Calculated properties

When the (1 1 0) face of chromium zirconium nitride CrZrN2 (P4/mmm, tetragonal) (t_film = 6.6 Å) is calculated with DFT-PBEsol, the magnetization M is 0.76 μB/atom.